When tetragonal (P42/nmc) Hf₀.₅Zr₀.₅O₂ doped with 12.5 at.% Ce (cation basis) (stress-free, one quasi-random Hf14Zr14Ce4O64 cell) is calculated with r2SCAN+rVV10, the average Born effective charge of Ce is 5.40 e, the average Born effective charge of Hf is 5.38 e, the average Born effective charge of Zr is 5.48 e and the average Born effective charge of O is -2.71 e.
We ran r2SCAN+rVV10 on a rearranged configuration of a-SiO₂ with free surface OH after HCl adsorption at 2.8 molecules/nm² (1.45 nm² cell) (remark: a rebuilt layer, which a real surface needn't reach; one patch of a glass that a learned potential made) and found that its change in the vacuum level from the unmodified surface, with potentials aligned deep in the slab is 0.44 eV.
When Te_C in diamond (carbon) (charge +2) is calculated with DFT-PBEsol (remark: from a small supercell, whose images affect the defect strongly), the isotropic on-site force constant of Te is 57.0 eV/Å².
When an O atom (bonded to 2 Ga and 1 Zn; to 2 Ga and 2 Zn without the defect; 3.69 Å from the defect) at an O vacancy (charge +2; the missing O was bonded to 1 In, 1 Ga and 2 Zn; nearest metals Ga at 2.0 Å, Zn at 2.1 Å, Zn at 2.6 Å, In at 2.7 Å and Zn at 3.2 Å) in non-crystalline In–Ga–Zn oxide with [In]:[Ga]:[Zn] = 1:1:4 is calculated with HSE06 on r2SCAN geometries (remark: such values missed their lab check; a learned potential made the glass; includes a lasting rearrangement of the glass), the oxygen-17 quadrupolar coupling C_Q is 5.04 MHz.